{"formula": "hydroxylated α-cristobalite SiO₂(101) (single silanols, 4.9 OH/nm²)", "case": "reaction O-Ta(NMe2)3(OH)* + H2O → O-Ta(NMe2)2(OH)2* + HNMe2 (co-reactant's ligand exchange; following O-H* + Ta(NMe2)5 → O-Ta(NMe2)4* + HNMe2 and then O-Ta(NMe2)4* + H2O → O-Ta(NMe2)3(OH)* + HNMe2; the grafted Ta is bonded to one O of the surface), simulation cell of area 1.63 nm²", "xc": "r²SCAN+rVV10", "pre-reaction HOMO level of the slab relative to E_vac [eV]": -5.35, "lowest unoccupied eigenvalue of the slab prior to the step (E_vac = 0) [eV]": -1.40, "change in outward dipole moment per cell from the initial surface to the transition state [e Å]": -0.18}
{"formula": "hydrogen-terminated silicon (111) with one Si-H bond per top-layer atom", "case": "etch step (*Si)3Si(OCH3) + HCl(g) → (*Si)2SiCl(OCH3) + *SiH (HCl breaking the Si-Si back bond), in-plane cell area of 1.15 nm²", "xc": "r²SCAN+rVV10", "remark": "its k-points omit Γ, so the gap may be too wide", "E_HOMO (slab, before reaction, vs. vacuum) [eV]": -4.88, "vacuum-referenced lowest unoccupied eigenvalue of the slab prior to the step [eV]": -3.46}
{"formula": "bare HfO₂(1̄11) (monoclinic)", "case": "reaction SiH3* → SiH2* + H* (further dissociation; following SiH3(NiPr2) → SiH3* + NiPr2*; the grafted Si is bonded to one O of the surface), simulation cell of area 1.31 nm²", "xc": "r²SCAN+rVV10", "pre-reaction HOMO level of the slab relative to E_vac [eV]": -4.69, "lowest unoccupied eigenvalue of the slab prior to the step (E_vac = 0) [eV]": -1.98, "change in outward dipole moment per cell from the initial surface to the transition state [e Å]": -0.08}
{"formula": "hydroxylated α-Al2O3(0001), with 15.3 bridging OH per nm²", "case": "reaction O-H* + (O)2SiH2* → (O)3SiH* + H2 (later ligand exchange; following O-H* + SiH2Cl2 → O-SiH2Cl* + HCl and then O-H* + O-SiH2Cl* → (O)2SiH2* + HCl; the grafted Si is bonded to two O of the surface), 1.37 nm² cell", "xc": "r²SCAN+rVV10", "pre-reaction HOMO level of the slab relative to E_vac [eV]": -5.93, "lowest unoccupied eigenvalue of the slab prior to the step (E_vac = 0) [eV]": -0.70, "change in outward dipole moment per cell from the initial surface to the transition state [e Å]": -0.38}
{"formula": "β-Si₃N₄(0001) slab covered with 6.0 F/nm² and 6.0 NH/nm²", "case": "etch step (*N)2(*NH)SiF + CF4(g) → (*N)2SiF2 + *NH(CF3) (CF4 breaking the Si-N back bond (to *NH)), in-plane cell area of 1.50 nm²", "xc": "r²SCAN+rVV10", "remark": "one edge is a state of the slab's back", "E_HOMO (slab, before reaction, vs. vacuum) [eV]": -6.26, "vacuum-referenced lowest unoccupied eigenvalue of the slab prior to the step [eV]": -1.67}